## decomposition of adsorbed cyclic CH(O)CHCHCHCH to adsorbed cyclopentadienyl and adsorbed atomic oxygen on the (111) surface of molybdenum
RPBE//rev-vdW-DF2 results
activation energy from the adsorbed reactant: 0.58 eV

## cyclo[C(C(C)(CH3))CCHC(CH3)(O)CHCH]* → cyclo[C(C(C)(CH2))CCHC(CH3)(O)CHCH]* + H* on Ru(10-11)
rev-vdW-DF2 results
remark: this method missed its lab check
activation energy from the adsorbed reactant: 0.56 eV